Computed values

Formula & Symmetry & System & Theory & Remark & Result \\
\hline
Au4InSn2Sb (gold indium tin antimonide) & No. 139 & - & PBEsol & - & lowest Γ-point phonon frequency excluding acoustic modes (imaginary reported as negative) 21.13 1/cm \\
Nb3Ru4Sn & R-3m & - & PET-MAD-S 1.6 (machine-learned potential) & doubtful: the cell is unstable against strain in DFT & elastic stiffness constant C44 21.63 GPa; νH 0.430; polycrystalline P-wave velocity 4.583 km s⁻¹; polycrystalline shear wave velocity 1.606 km s⁻¹; Debye temperature from elastic constants 215.8 K \\
Pd2AuSn & P4/mmm & - & MACE-MPA-0 (machine-learned potential) & without LO-TO splitting & highest phonon wavenumber at q = 0 (without LO–TO splitting) 171 1/cm \\
FePd2PtNi4 & Pmmm & - & HSE06 & - & magnetic moment per atom 1.02 μB/atom \\
Sr3Au2Sn3Pb & P-1 & P1 order with 0% unlike pairs & PET-OMAD-S (machine-learned potential) & - & polycrystalline shear wave velocity 1.650 km s⁻¹; Debye temperature from elastic constants 180.2 K \\
C3H3FN2O3 & No. 11 & - & r2SCAN+D3(BJ) & - & calculated lowest direct band-gap energy E_dir 3.742 eV \\
Ge4Sn2Te3Se3 & No. 12 & - & BEEF-vdW & - & ΔHf -0.20 eV/atom \\
MgMn2SiO6 & R3 & - & MACE-MPA-0 (machine-learned potential) & not the ground state & Voigt–Reuss–Hill shear modulus 75.24 GPa; Young's modulus (Voigt–Reuss–Hill average) 195.3 GPa; elastic stiffness constant C11 297.8 GPa; elastic stiffness constant C12 126.3 GPa; elastic stiffness constant C13 87.85 GPa; elastic stiffness constant C33 258.8 GPa \\
CH4N2O & P21212 & at 0.5 GPa & PET-MAD-S 1.6+D3(BJ) (machine-learned potential) & without LO-TO splitting & highest phonon wavenumber at q = 0 (without LO–TO splitting) 3606 1/cm \\
Sr8AuN4 & R-3m & +3.6% shear strain between [11-20] and [0001] & r2SCAN & - & nearest-neighbor distance averaged over all atoms 2.642 Å; minimum first-shell distance around Sr 2.589 Å; longest Sr bond length in the first coordination shell 2.636 Å \\
RbLiGeF6 & P312 & - & r2SCANh & - & calculated lowest direct band-gap energy E_dir 8.357 eV \\
Hg2Zn2S3Se & R3m & - & Stillinger-Weber (force field) & - & lowest Γ-point phonon frequency excluding acoustic modes (imaginary reported as negative) 43.70 1/cm \\